DFT results

## GdP5 [P21/m], (001) surface, 10.4 Å film
r2SCAN results
max. atomic spin moment ms: 7.062 Bohr magnetons